Simulation summary

r2SCAN meta-GGA gives the 193Ir Mössbauer spectrum of La6CoIr2Au (space group R3) a mean isomer shift against Ir metal of 3.55 mm/s.
r2SCAN meta-GGA predicts that Sr₂PdPt₄Sn₃ (space group P4̄m2, tetragonal) has a unscreened plasma energy of free electrons of 4.36 eV, a least unscreened plasma energy over polarisations of 3.41 eV, a lowest plasmon of 12.33 eV, a plasmonic quality −ε1/ε2 at 633 nm of 0.46, a sunlight absorbed by an opaque piece of 38 % and a daylight through a 10 nm film of 38 %.